With HSE06, we obtain for the point defect V_Mg in MgZnSe2 (Pmc21) (remark: further charges may be stable) a (0/2+) transition level above the valence band of 0.75 eV, a (0/2+) transition level below the conduction band of 2.25 eV, a (-/0) acceptor level above the valence band of 1.16 eV, a (-/0) acceptor level below the conduction band of 1.84 eV, a (2-/-) double acceptor level above the valence band of 1.17 eV and a (2-/-) double acceptor level below the conduction band of 1.83 eV.

Calculations on Al on S's site in SrAl2S4 (Fddd) (site 32h at 0.0 0.25 0.67) with r2SCAN with HSE06 band edges (remark: further charges may be stable) yield a (+/3+) transition level above the valence band of 1.90 eV, a (+/3+) transition level below the conduction band of 2.91 eV, a (0/+) donor level above the valence band of 2.50 eV, a (0/+) donor level below the conduction band of 2.31 eV, a (2-/0) transition level above the valence band of 3.72 eV and a (2-/0) transition level below the conduction band of 1.10 eV.

With HSE06, we obtain for the point defect S_Ga in Ag2GaBS4 (I-4) (remark: further charges may be stable) a (0/+) donor level above the valence band of 0.01 eV, a (0/+) donor level below the conduction band of 2.81 eV, a (-/0) acceptor level above the valence band of 0.85 eV, a (-/0) acceptor level below the conduction band of 1.96 eV, a (3-/-) transition level above the valence band of 1.96 eV and a (3-/-) transition level below the conduction band of 0.85 eV.

Calculations on the point defect V_Ag in NaAgZnF4 (Imma) with r2SCAN with HSE06 band edges (remark: further charges may be stable) yield a (-/0) acceptor level above the valence band of 1.79 eV and a (-/0) acceptor level below the conduction band of 1.99 eV.

Calculations on interstitial O in WO3 (Pbcn) with HSE06 (remark: further charges may be stable) yield a (0/2+) transition level above the valence band of 1.75 eV, a (0/2+) transition level below the conduction band of 1.13 eV, a (2-/0) transition level above the valence band of 2.49 eV and a (2-/0) transition level below the conduction band of 0.39 eV.

With r2SCAN with HSE06 band edges, we obtain for the point defect V_Ca in insoluble anhydrite (calcium sulfate) (remark: further charges may be stable) a (2-/-) double acceptor level above the valence band of 2.62 eV and a (2-/-) double acceptor level below the conduction band of 5.48 eV.

With r2SCAN with HSE06 band edges, we obtain for Sb on Te's site in CoGeTe (Pbca) a (-/0) acceptor level above the valence band of 0.01 eV and a (-/0) acceptor level below the conduction band of 0.79 eV.

With HSE06, we obtain for a nearest-neighbor Sn_In–Zn_Ga pair in IGZO (P2/m) (ordered mixed crystal) a (0/+) donor level above the valence band of 0.35 eV and a (0/+) donor level below the conduction band of 2.63 eV.

Calculations on a nearest-neighbor Cl_O–H_i pair in alpha-alumina (R-3c) with PBE0 (remark: at or just beyond a band edge in HSE06) yield a (2-/0) transition level above the valence band of 8.59 eV and a (2-/0) transition level below the conduction band of 0.26 eV.

With DD-RSH-CAM, we obtain for the point defect K_Ba in barium orthotitanate (P21/c) (crystallographic site 4e, x/a = 0.31, y/b = 0.16, z/c = 0.07) (remark: further charges may be stable) a (+/2+) double donor level above the valence band of 1.69 eV, a (+/2+) double donor level below the conduction band of 5.61 eV, a (-/+) transition level above the valence band of 2.19 eV and a (-/+) transition level below the conduction band of 5.11 eV.

With r2SCAN with HSE06 band edges, we obtain for the point defect Ga_i in InGaN2 (I-42d) (remark: further charges may be stable) a (2+/3+) triple donor level above the valence band of 1.41 eV, a (2+/3+) triple donor level below the conduction band of 0.09 eV, a (+/2+) double donor level above the valence band of 1.46 eV, a (+/2+) double donor level below the conduction band of 0.04 eV, a (0/+) donor level above the valence band of 1.49 eV and a (0/+) donor level below the conduction band of 0.01 eV.

Calculations on a nearest-neighbor Mg_Ga–V_O pair in β-gallium oxide (C2/m) with PBE0 yield a (-/+) transition level above the valence band of 3.39 eV.

Calculations on the point defect Y_Ba in BaGaF5 (P212121) with r2SCAN with HSE06 band edges yield a (-/+) transition level above the valence band of 6.96 eV and a (-/+) transition level below the conduction band of 1.58 eV.

With r2SCAN+rVV10 with HSE06 band edges, we obtain for Br on Se's site in CsAsSe2 (Pbca) (site 8c at 0.14 0.03 0.42) a (0/+) donor level above the valence band of 0.79 eV, a (0/+) donor level below the conduction band of 1.21 eV, a (-/0) acceptor level above the valence band of 1.24 eV and a (-/0) acceptor level below the conduction band of 0.76 eV.

With r2SCAN with HSE06 band edges, we obtain for interstitial Cu in wurtzite BeTe (P63mc) a (0/+) donor level above the valence band of 1.99 eV, a (0/+) donor level below the conduction band of 0.92 eV, a (-/0) acceptor level above the valence band of 2.41 eV and a (-/0) acceptor level below the conduction band of 0.50 eV.

Calculations on the point defect Cl_S in zinc phosphorus trisulfide (C2/m) (8j, frac. coords. 0.25 0.33 0.25) with HSE06 yield a (-/+) transition level above the valence band of 1.70 eV and a (-/+) transition level below the conduction band of 1.48 eV.

Calculations on the point defect Mo_As in Na3Cd2AsO6 (C2/m) with HSE06 (remark: further charges may be stable) yield a (0/+) donor level above the valence band of 1.96 eV and a (0/+) donor level below the conduction band of 1.01 eV.

Calculations on the point defect H_i in valentinite (antimony trioxide) with r2SCAN with HSE06 band edges yield a (-/+) transition level above the valence band of 2.23 eV and a (-/+) transition level below the conduction band of 0.97 eV.

Calculations on a nearest-neighbor F_O–V_Si pair in disilicon dinitride oxide (Cmc21) with HSE06 yield a (2-/-) double acceptor level above the valence band of 2.79 eV and a (2-/-) double acceptor level below the conduction band of 3.81 eV.

Calculations on the point defect F_O in orthorhombic barium orthosilicate (Pnma) (4c lattice site at (0.19, 0.25, 0.43) in reduced coordinates) with r2SCAN with HSE06 band edges yield a (-/+) transition level above the valence band of 4.86 eV and a (-/+) transition level below the conduction band of 1.57 eV.

With r2SCAN+rVV10 with HSE06 band edges, we obtain for the point defect F_S in Ga2TeS2 (Cc) (crystallographic site 4a located at 0.19, 0.09, 0.61) a (-/+) transition level above the valence band of 1.56 eV and a (-/+) transition level below the conduction band of 0.96 eV.

Calculations on the point defect Br_Te in InSiTe3 (C2/m) (8j, frac. coords. 0.24 0.17 0.74) with r2SCAN+rVV10 with HSE06 band edges (remark: further charges may be stable) yield a (0/+) donor level above the valence band of 1.07 eV and a (0/+) donor level below the conduction band of 0.03 eV.

With DD-RSH-CAM, we obtain for the point defect V_Rb in Cs2RbGe2Br7 (C2/m) a (-/0) acceptor level above the valence band of 0.00 eV and a (-/0) acceptor level below the conduction band of 2.35 eV.

Calculations on the point defect V_Cu in copper(I) dicyanamide (Cmcm) with r2SCAN+rVV10 with HSE06 band edges yield a (-/0) acceptor level above the valence band of 1.39 eV and a (-/0) acceptor level below the conduction band of 2.01 eV.